First-principles data

HSE06 predicts that Ba3 Sn5 (Cmcm) (after r2SCAN structural relaxation, unit cell with b < a < c) has a ballistic conductance per unit area across the (001) plane of 0.201 ×10¹⁵ S/m², a ballistic conductance per unit area across the (100) plane of 0.162 ×10¹⁵ S/m², a ballistic conductance per unit area across the (010) plane of 0.189 ×10¹⁵ S/m², a ballistic conductance per unit area across the (110) plane of 0.184 ×10¹⁵ S/m², a ballistic conductance per unit area across the (101) plane of 0.183 ×10¹⁵ S/m² and a ballistic conductance per unit area across the (011) plane of 0.198 ×10¹⁵ S/m².